{"compound": "YMo₂N₅", "space_group": "P1̄, No. 2", "method": "r2SCAN meta-GGA", "formation energy [eV/atom]": -0.78}
{"compound": "YFeScCrN₄", "space_group": "Cmmm, No. 65", "method": "r2SCAN meta-GGA", "largest atomic moment [μB]": 2.87, "magnetisation [T]": 0.00, "size of the spin polarisation at Fermi level [%]": 0.00, "lead of parallel spins over the best other order [meV per magnetic atom]": -96}
{"compound": "KTaO₃(210) slab", "space_group": "Pm3̄m, No. 221", "method": "r2SCAN meta-GGA", "surface energy [J/m2]": 1.19}
{"compound": "Sr₃Al₂As₄", "space_group": "C2/c, No. 15", "method": "r2SCAN meta-GGA", "theoretical least direct gap [eV]": 1.54}